H transfer to the surface (H2O* → OH* + H*) on the Si-terminated (112) slab of tetragonal MoSi2 with a preadsorbed O layer of 14.5 atoms nm⁻², 1.24 nm² cell / r²SCAN+rVV10//rev-vdW-DF2 (remark: the same calculation in rev-vdW-DF2 missed its lab check on clean surfaces' barriers; the surface itself rearranges; the layer rearranges into a lower form than its reference; the layer has a lower arrangement that the search missed; the barrier may be too high, as the path starts above the reactants' lowest state; the layer rearranges into a higher form than its reference, and a lower one may exist; may include a further rebuilding of the surface) / reverse barrier height, Eb,rev, from products at infinite separation on the surface 1.67 eV
H-H bond scission in adsorbed H2 to give 2 H* on Mo(110) precovered by 8.9 Cl nm⁻², 1.12 nm² cell / r²SCAN+rVV10//rev-vdW-DF2 (remark: the same calculation in rev-vdW-DF2 missed its lab check on clean surfaces' barriers; the layer rearranges into a higher form than its reference, and a lower one may exist) / reverse barrier height, Eb,rev, from products at infinite separation on the surface 1.04 eV
the reaction CH2* → CH* + H* on Ir(111) precovered with 3.9 C per nm², 1.03 nm² cell / r²SCAN+rVV10//rev-vdW-DF2 (remark: the same calculation in rev-vdW-DF2 missed its lab check on clean surfaces' barriers; the layer rearranges into a lower form than its reference; the search may have missed a lower arrangement of the layer; the top lies below the separated reactants or products) / reverse barrier height, Eb,rev, from products at infinite separation on the surface 0.49 eV
SiH(ads) → H(ads) + Si(ads) on Ru(0001) at 11.8 nm⁻² F precoverage, 1.02 nm² cell / optB88-vdW//rev-vdW-DF2 (remark: the same calculation in rev-vdW-DF2 missed its lab check on clean surfaces' barriers; only an estimate, as no saddle converged) / reverse barrier height, Eb,rev, from products at infinite separation on the surface 0.35 eV / coverage-induced shift of the transition-state energy from its clean-surface value, both relative to the gas phase 1.81 eV